Within r²SCAN, an O atom (bonded to 2 In, 1 Ga and 1 Zn; 3.86 Å from the defect) at an O vacancy holding two H (charge +2; as one H on metal and a hydroxyl; the missing O was bonded to 2 In, 1 Ga and 1 Zn; nearest metals In at 2.0 Å, Zn at 2.1 Å, Ga at 2.3 Å, In at 2.8 Å and Zn at 3.2 Å) in amorphous InGaZnO4 (remark: not checked against measurements; a learned potential made the glass; without the cell's charged background, about 0.2 eV higher per unit of positive charge; with the core hole its sign may differ) is found to have an initial-state contribution to the O 1s binding energy shift from the average over O atoms in the defect-free film of 0.02 eV and an O 1s binding energy shift in the initial-state approximation, relative to the same atom without the defect of 0.11 eV.